Computed values

At the optB86b-vdW on r²SCAN geometries level, interstitial In in WSi2 (I4/mmm) (remark: not checked against measurements; may not be converged with the cell's size; a lower, disordered structure isn't counted; it pushes an atom of Si off its site) shows a dissolution energy of In, referenced to bulk In of 8.03 eV.
At the PBE0-D3(BJ) on r²SCAN+rVV10 geometries level, one Kr atom in amorphous SiOCN (hydrogen content 11 at.%, cell composition Si40O40N18C10H14) (most stable location in one simulation box, center-to-nearest-atom distance in undisturbed glass: 2.87 Å, shortest contact: Kr···H 2.81 Å) (remark: not checked against measurements; the glass is a bond-switching model) shows an insertion energy (from the gas phase, negative when bound) of -0.37 eV.
According to PBEsol on rescaled r²SCAN geometries, the V_Ta–He complex in hexagonal tantalum nitride (P-6m2) (He surrounded by 6 N and 8 Ta, including the cost of creating the vacancy, relative to gas-phase He and pure elemental Ta) (remark: not checked against measurements) has an energy of solution ΔE_sol (ZPE not included) of 4.72 eV and a ZPE-corrected solution energy (ZPE from r2SCAN) of 4.82 eV.
According to DFT (r2SCAN), the F_i defect in cubic cobalt monosilicide (P213) (F incorporated from HF with loss of H2, at its preferred site coordinated to 2 Si and 2 Co) (remark: not checked against measurements) has an energy of solution ΔE_sol (ZPE not included) of 5.69 eV and a ZPE-corrected solution energy of 5.65 eV.
According to r²SCAN+rVV10, one Cl2 molecule in amorphous SiO2 (densified) (most stable location in one simulation box, center-to-nearest-atom distance in undisturbed glass: 2.75 Å, shortest contact: Cl···O 2.80 Å) (remark: not checked against measurements; the glass is a bond-switching model; for the intact gas, which may also react with the glass) has an insertion energy (from the gas phase, negative when bound) of -0.11 eV and an E_sol(with ZPE) − E_sol(without ZPE) of 0.04 eV.
At the DFT (r2SCAN) level, the Mo_i defect in cubic cobalt disilicide (Fm-3m) (remark: not checked against measurements) shows a dissolution energy of Mo, referenced to bulk Mo of 0.33 eV.
At the optB86b-vdW on r²SCAN geometries level, the Ni_C defect in trigonal ditungsten carbide (P-31m) (energetically preferred inequivalent site, rich-limit μ set by the bulk elements or by vacancies forming spontaneously, secondary compounds excluded) (remark: not checked against measurements) shows a solution energy of Ni under W-rich conditions, relative to bulk Ni of 3.36 eV and a solution energy of Ni under C-rich conditions, relative to bulk Ni of 3.52 eV.
At the DFT (r2SCAN) level, the V_Al–H complex in cubic nickel monoaluminide (Pm-3m) (H surrounded by 2 Ni and 2 Al, one Ni transferred from the Ni to the Al sublattice, including the cost of creating the vacancy, relative to H in gas-phase H2 and pure elemental Al) (remark: not checked against measurements) shows an energy of solution ΔE_sol (ZPE not included) of 2.36 eV and a ZPE-corrected solution energy of 2.43 eV.
At the RPBE on r²SCAN geometries level, the Al_Ti defect in cubic titanium nitride (Fm-3m) (element-rich limits at μi = μi(pure element) or where a vacancy formation energy reaches zero, other compounds neglected) (remark: not checked against measurements) shows a solution energy of Al under Ti-rich conditions, relative to bulk Al of 0.59 eV and a solution energy of Al under N-rich conditions, relative to bulk Al of -1.17 eV.
At the optB86b-vdW on r²SCAN geometries level, Ga on Si's site in TiSi2 (Fddd) (remark: not checked against measurements) shows an E_sol(Ga), μ_Ga = E_bulk(Ga), μ_Si = E_bulk(Si) of 0.51 eV.
According to rev-vdW-DF2 on r²SCAN+rVV10 geometries, one Ne atom in amorphous Nb2O5 (at one cell's lowest site, centred 2.89 Å from the nearest atom of the undisturbed glass, closest contact Ne to O 2.91 Å) (remark: not checked against measurements; a learned potential made the glass) has an insertion energy (from the gas phase, negative when bound) of -0.10 eV.
At the DFT (r2SCAN) level, an Ru atom dissolved interstitially in amorphous MgSiO3 (+3 charge state, Fermi level at the middle of the gap, averaged over supercells using the most stable site in each) (remark: not checked against measurements; a learned potential made the glass) shows a dissolution energy relative to bulk Ru of 5.14 eV and an E_sol vs. isolated Ru atom of -1.14 eV.